Within DFT-PBEsol, WS3 (tungsten trisulfide) in P6/mmm (at p = 1 GPa) is found to have a calculated VBM–CBM gap of 0.00 eV.

Within PBE0@PBE, LiAsF6 (lithium hexafluoroarsenate) in R-3 (under biaxial strain of +1.6% in the (0001) plane) is found to have a calculated VBM–CBM gap of 9.01 eV.